[r2SCAN (VASP, free layers: 2, k points: 12, layers: 4)] O on Pt(111) under -2% strain: Ead of O at 1/4 ML coverage = -0.961 eV, adsorption energy E_ads of the O added between 1/4 and 1/2 ML = -0.495 eV, differential O adsorption energy from 1/2 to 1 ML = 1.12 eV, perpendicular O–substrate stretch at θ = 1/4 ML = 504 cm^-1
[the mean of r2SCAN and BEEF-vdW] O on Rh(111) under +1% strain: Ead of O at 1/4 ML coverage = -1.96 eV, adsorption energy E_ads of the O added between 1/4 and 1/2 ML = -1.61 eV, differential O adsorption energy from 1/2 to 1 ML = -0.827 eV, Δφ(θ = 1/4 ML) = 0.55 eV, perpendicular O–substrate stretch at θ = 1/4 ML = 454 cm^-1, energy of interchanging the first and second layers of the O-covered surface = 0.00 eV per atom